First-principles data

Q: What does RPBE give for tetragonal Sn$_2$Ni$_2$La in I4/mmm, no. 139?
A: The atomic volume is 21.7 Å³ per atom.